Simulation summary

According to r2SCAN+rVV10, C12H12Br3N2Sb(-111) surface [P-1, No. 2] (H (out of CH2) termination above H, half a plane of H, half a plane of H, CH (out of CH2) and C, from the bulk band edges) has an electron affinity (EA) of 2.78 eV.